Calculated properties

[PET-MAD-S 1.6 (machine-learned potential)] RaP2O6 (space group P-31m): bulk modulus = 130 GPa
[HSE06] Ti5Ru (space group Cmmm) (remark: without LO-TO splitting): highest zone-center phonon = 268 cm⁻¹
[PBEsol+SOC] Fe2O5 (space group C2/m) (remark: not the ground state): theoretical band gap = 0.00 eV
[AM05] Ga2AgAu2Lu (space group P-3m1): theoretical band gap = 0.00 eV
[GFN1-xTB (tight binding)] Ge2Si (space group P-3m1): volume = 23.4 Å³ per atom
[rVV10] Zr2S2SeTe (space group P3m1): density of states within about 0.2 eV of the Fermi level = 0.235 states/eV per atom
[PBEsol] InPt2Sc (space group P4/mmm): volume = 17.3 Å³ per atom
[DD-RSH-CAM] InCsS2 (space group C2/c): theoretical band gap = 4.66 eV